Calculated properties

gas-phase O⁺ formation via e⁻ + ReO → Re + O⁺ + 2e⁻ by PBE0-D3(BJ)//ωB97X-D3(BJ) (remark: not checked against measurements; a ground state's spin is unsure; lacks the spin-orbit correction) → thermochemical onset at 0 K 18.79 eV
diamond (carbon), interstitial sodium, 1×10²⁰ cm⁻³ of defects in the +1 charge state, neglecting phonon-carrier scattering by r2SCAN + T-matrix and Boltzmann transport (remark: this method missed its lab check on dopants that give free carriers) → lattice thermal conductivity κ$_L$ at 200 K 1240 W/m·K, lattice thermal conductivity κ$_L$ at 400 K 429 W/m·K, lattice thermal conductivity κ$_L$ at 600 K 340 W/m·K
CHOH* -> HCO* + H* on PtSi(011) with Si termination, in the b < a < c setting by optB88-vdW//rev-vdW-DF2 (remark: not checked against measurements) → reaction energy with each species adsorbed separately -0.72 eV
substrate-free film of 6 cation layers cut parallel to (10-10) from a wurtzite-type AlN crystal (P63mc), 2×1 surface unit cell, area 31 Å², HCl adsorbed on both sides, 2 on each by LDA on r2SCAN+rVV10 geometries (remark: not checked against measurements) → surface energy γ (mean of both faces, relative to the crystal and free HCl at 0 K) -0.96 J m-2, total energy referenced to the bulk P63mc wurtzite crystal and isolated HCl molecules (T = 0 K) -153.6 meV per cation, integral adsorption energy per HCl, starting from the uncovered film (negative for exothermic uptake) -3.292 eV
hydroxylated alpha-Al$_2$O$_3$ (0001) carrying 15.3 × 10¹⁴ bridging OH/cm², band of the bend of OH bonded to two Al (mixed with the bend of OH bonded to two Al and Hf; the 2nd highest in wavenumber of 4 such; 2 modes per cell) at the reacting site after the step O-H* + O-HfCl3* → (O)2HfCl2* + HCl (earlier: HfCl4 binds at O-H and loses Cl as HCl), 1.4 nm² per periodic cell by rev-vdW-DF2 (remark: not checked against measurements; the product may have lower forms) → infrared intensity I$_⊥$ (per cell, field perpendicular to the surface plane) 33 km/mol
Al5Mo (R-3c), interstitial Al by RPBE + transition-state theory with r2SCAN vibrations (remark: the same calculation in r2SCAN missed its lab check on diffusion in compounds; a lower path may exist) → base-10 logarithm of the c-axis defect diffusivity in cm²/s at 300 °C -4.8
rhenium (P6$_3$/mmc, no. 194), ruthenium diffusion via vacancies, substituting for Re, as a complex with a vacant Re site by PBEsol on r2SCAN geometries (remark: the same calculation in r2SCAN missed its lab check on differences between solutes) → activation energy of diffusion with equilibrium vacancies 5.47 eV, Q at fixed vacancy concentration 1.98 eV
oxidative addition Ru(CO)$_3$(g) + NH$_3$(g) → RuH(NH$_2$)(CO)$_3$(g) by transition-state theory with Eckart tunneling on PBE0-D3(BJ)//ωB97X-D3(BJ) (remark: the same calculation in ωB97M-V missed its lab check on rates; overstated, as the saddle lies below the reactants; may be far slower at low pressure) → log10 of the high-pressure-limit rate constant (cm³ molecule⁻¹ s⁻¹) at 100 °C -10.4, log10 of the high-pressure-limit rate constant (cm³ molecule⁻¹ s⁻¹) at 200 °C -11.1, log10 of the high-pressure-limit rate constant (cm³ molecule⁻¹ s⁻¹) at 300 °C -11.6, log10 of the high-pressure-limit rate constant (cm³ molecule⁻¹ s⁻¹) at 400 °C -11.8
4-layer stack of GaS in AbbA BccB AbbA BccB stacking, site order: bottom to top, uppercase = anion by DFT-LDA (remark: not checked against measurements) → VB edge position relative to E$_{vac}$ on the upper side -5.811 eV, conduction band minimum relative to the top vacuum level -4.196 eV
antipolar orthorhombic (Pbca) HfO2 with uncompensated vacancies on 1.56% of the O sites, clamped to the polar phase's (001) plane at -2% biaxial strain, in its own lowest orientation, Hf32O63 cell by DFT (r2SCAN) (remark: not checked against measurements) → shortest axis of the pseudocubic unit cell 4.929 Å, median of the three pseudocubic lattice parameters 5.140 Å, longest pseudocubic lattice parameter 5.233 Å
the gas-phase reaction Cu(nacnac)(PF3) → Cu(nacnac) + PF3, nacnac: N,N'-dimethyl-2,4-pentanediiminato by a collision-limit estimate on CCSD(T)//PBE0-D3(BJ) (remark: not checked against measurements) → common logarithm of an upper bound on the high-pressure-limit rate constant in s⁻¹ at 200 °C 5.3, common logarithm of an upper bound on the high-pressure-limit rate constant in s⁻¹ at 300 °C 7.5, common logarithm of an upper bound on the high-pressure-limit rate constant in s⁻¹ at 400 °C 9.1
gaseous AlMe2Ph⁺, doublet, cation of: dimethyl(phenyl)aluminium by ωB97X-D3(BJ) → Hirshfeld charge of the aluminum atom 0.67 e, stockholder (Hirshfeld) charge on each methyl ligand -0.10 e, Hirshfeld charge on the phenyl ligand 0.53 e, spin population (Hirshfeld) of the aluminum atom 0.07, Hirshfeld spin population on each methyl ligand 0.02, Hirshfeld spin population on the phenyl ligand 0.90
O-precovered Ru(0001) (0.25 ML, hcp sites, 2×2), C atom (bonded to 3 H and N; one of 8 alike) of intact adsorbed Zr(NMe2)4, surface coverage 0.99 nm⁻² by r2SCAN ΔSCF on r2SCAN+rVV10 geometries (remark: its lab check passed, but had no case like this) → C 1s XPS peak position on a Fermi-referenced binding-energy scale calibrated with one measured line 284.62 eV
tetragonal (P42/nmc) ZrO2 with Al on 12.5% of the cation sites and compensating vacancies on 3.12% of the O sites, with the dopants filling adjacent cation planes in turn, normal to the polar phase's a axis, unstrained Zr$_{28}$Al$_4$O$_{62}$ supercell by hybrid DFT (HSE06) (remark: not checked against measurements; the tetragonal cell is distorted, and is tetragonal only on average) → shortest axis of the pseudocubic unit cell 5.054 Å, median of the three pseudocubic lattice parameters 5.072 Å, longest pseudocubic lattice parameter 5.191 Å
vacuum-separated Hf$_{0.5}$Zr$_{0.5}$O$_2$ (010) slab containing 6 cation layers and constructed from the monoclinic structure (space group P21/c), Hf and Zr on alternating planes, each surface covered with 3 H$_2$O per 27 Å² cell by r2SCAN+rVV10 (remark: not checked against measurements; some molecules are loosely bound and turn easily; sensitive to the arrangement of H) → average bond length d$_{avg}$ of O coordinated to 3 metal atoms at the surface with lower E$_{vac}$ 2.10 Å, ⟨q$_{Bader}$⟩ of O bound to 3 cations at the lower-E$_{vac}$ surface -1.31 e, average bond length of 1-fold cation-coordinated OH at the termination with the lower vacuum level 2.05 Å, mean Bader charge on OH coordinated to 1 cation on the lower-vacuum-level side -0.67 e, avg. bond length of OH bound to 2 cations (lower-E$_{vac}$ face) 2.14 Å, mean Bader charge on OH coordinated to 2 cations on the lower-vacuum-level side -0.67 e
loss of one I atom from adsorbed Al(CH$_3$)I$_2$ to the Mo(110) surface, leaving Al(CH$_3$)I* and I* by RPBE//rev-vdW-DF2 (remark: a bond is so stretched that an adsorbate may be little more than its pieces; a pose with a barely broken bond is lower; the path may not begin at the reactant's pose) → activation barrier relative to the adsorbed reactant 2.71 eV
an extra Ru atom in amorphous Si4O5N2, charge +1, Fermi level at mid-gap, mean over cells' lowest sites by PBEsol on r2SCAN geometries (remark: not checked against measurements; a learned potential made the glass) → dissolution energy relative to bulk Ru 4.36 eV, insertion energy relative to an isolated Ru atom -3.40 eV
Pt(111), with a quarter layer of O in fcc hollows (2×2), etch step *Pt + *OH + HF(g) → *Pt-F + H2O(g) (HF turning OH into H2O; once the site has reacted with 1 HF), 1.07 nm² slab cell by rev-vdW-DF2//r2SCAN+rVV10 (remark: not checked against measurements; its electronic state is in doubt) → E$_{ads}$ before reaction (negative = bound) -0.40 eV, energy of reaction between the separated reactants and the separated products 0.49 eV, energy of reaction at the most favorable site found, from isolated reactants to desorbed products 0.39 eV, reaction energy from the separated reactants to the adsorbed products, before desorption -0.81 eV, E$_{des}$ of the gaseous product 1.30 eV
SiHI$_2$* → SiI$_2$* + H* on the Si-terminated NbSi$_2$(10-12) surface by harmonic transition-state theory on optB88-vdW//rev-vdW-DF2 (remark: the same calculation in rev-vdW-DF2 missed its lab check on barriers; the surface itself rearranges) → log10 of the reverse rate constant in s⁻¹ at 300 °C, per site at unit coverages 8.8
O-deficient, Sr-doped monoclinic HfO$_2$ (P21/c), 3.12% of cation sites holding Sr and 1.56% of O sites empty for charge neutrality, zero pressure, one Hf$_{31}$SrO$_{63}$ SQS by r2SCAN+rVV10 (remark: not checked against measurements) → shortest axis of the pseudocubic unit cell 5.100 Å, median of the three pseudocubic lattice parameters 5.198 Å, longest pseudocubic lattice parameter 5.272 Å
S atom adsorbed on the surface of a freestanding 1T-ZrS$_2$ monolayer by r2SCAN+rVV10 (remark: not checked against measurements) → E$_{form}$ of the neutral defect relative to bulk α-S 0.72 eV, formation energy in charge state 0 with the chemical potentials at the Zr-rich limit 3.32 eV, formation energy in charge state 0 with the chemical potentials at the S-rich limit 0.72 eV
gaseous S(OH)⁻, singlet, anion of: hydroxosulfur by ωB97X-D3(BJ) → S–O interatomic distance 1.764 Å
rutile cell of 16 TiO$_2$ formula units with substitution of 1 Sc for Ti and 1 F for O, most stable ordering identified (Cm), optimized at zero stress, undistorted rutile axes labeled so that a ≤ b by DFT-LDA (remark: the same calculation in r2SCAN+rVV10 missed its lab check; functionals disagree on how polar it is; the cell is polar, so this may be a frozen ferroelectric's response; undoped rutile TiO2 comes out much too soft) → soft-mode frequency (E ∥ a) 61 cm^-1, soft-mode frequency along the b axis 61 cm^-1, frequency of the c-polarised soft phonon 68 cm^-1, Δε$_{soft}$/ε$_{ion}$ along a 0.29, proportion of the ionic dielectric response along b arising from the soft phonon 0.29, soft-mode fraction of the ionic dielectric tensor component ε$_{ion}$,cc 0.38
porous OSG (SiCOH) with CH3/Si = 2/3 (Si$_{27}$C$_{18}$O$_{45}$H$_{54}$ cell), one HF molecule, guest stationary in the most stable position of one cell, its centre 2.62 Å from the nearest atom of the empty glass, nearest guest–host pair H–O at 1.66 Å by r2SCAN+rVV10 (remark: the glass is a bond-switching model) → net AIM charge on the molecule -0.05 e, molecular bond length 0.956 Å, largest single-atom displacement of the glass network 0.23 Å, distortion energy of the glass matrix 0.06 eV
zinc blende gallium(III) phosphide, substitutional antimony impurity at the gallium site, defect charge of +2 by DFT (r2SCAN) → isotropic on-site force constant of Sb 13.5 eV/Å²
Rh_5 adsorbed on pristine β-Mo$_2$N(001), lowest-energy structure found, unreacted with the surface by RPBE (remark: the same calculation in r2SCAN+rVV10 missed its lab check; rests on an intact structure that is metastable against reacting with the surface) → fragmentation energy into adsorbed clusters of 3 and 2 atoms 1.24 eV
gas-phase dissociative electron attachment e⁻ + SnCl3(acac) → SnCl3⁻ + acac, acac: acetylacetonato by PBE0-D3(BJ)//ωB97X-D3(BJ) (remark: not checked against measurements) → thermochemical onset at 0 K -1.03 eV
TiAl3 (I4/mmm), dissolved Au, rich limits set by the pure elements or spontaneous vacancies, ignoring other compounds by RPBE on r2SCAN geometries (remark: the same calculation in r2SCAN missed its lab check; this route is in doubt) → Ti-rich equilibrium activation enthalpy of diffusion via V_Al, with its most stable site as the zero of energy 2.68 eV, equilibrium activation energy Q for diffusion via Al vacancies in the Al-rich limit, measured from its lowest-energy site 3.37 eV
one Pt atom on free-standing monolayer 1H-MoS2 with a 21.8° tilt boundary of pentagons and heptagons, with Mo-Mo bonds by rev-vdW-DF2 on r2SCAN+rVV10 geometries (remark: the same calculation in r2SCAN+rVV10 missed its lab check) → adsorption energy at the most stable site, relative to the isolated atom (positive = bound) 5.25 eV, relative energy of the permeation transition state (reference: isolated atom) -3.61 eV, energy at the most stable site relative to an adatom on the pristine sheet -2.16 eV, energy relative to an adatom on the pristine sheet at the transition state for passing through -0.53 eV
dissociation of an isolated SiFBrI molecule into SiBrI and F⁻ upon capture of a free electron by ωB97M-V//ωB97X-D3(BJ) (remark: not checked against measurements) → thermochemical onset at 0 K 1.22 eV
Y-doped polar orthorhombic Hf$_{0.5}$Zr$_{0.5}$O$_2$ (Pca2₁) with Y on 6.25% of cation sites and charge-compensating vacancies on 1.56% of O sites, (111) film, 0% epitaxial strain, one Hf$_{15}$Zr$_{15}$Y$_2$O$_{63}$ SQS supercell by r2SCAN+rVV10 → effective coordination number around O 3.4, mean bond length of oxygen atoms 2.141 Å
indium gallium zinc oxide (R3m, no. 160), substitutional nitrogen impurity at the oxygen site, ordered cell, site: O (nearest neighbors 3 Ga, 1 Zn), charge state: -1, defect conc.: 1e20 cm^-3, carrier scattering excluded by PBEsol (partly with r2SCAN force constants) + T-matrix and Boltzmann transport (remark: the same calculation in r2SCAN missed its lab check on dopants that give free carriers; the defect's scattering is probably a little low; the real, disordered material conducts heat much less well) → mean defect-induced phonon scattering rate at 0.5 THz 0.0053 ns⁻¹, mean defect-induced phonon scattering rate at 1 THz 0.077 ns⁻¹, mean defect-induced phonon scattering rate at 1.5 THz 0.39 ns⁻¹, mean defect-induced phonon scattering rate at 2 THz 2.3 ns⁻¹, mean defect-induced phonon scattering rate at 3 THz 9.0 ns⁻¹, mean defect-induced phonon scattering rate at 4 THz 16 ns⁻¹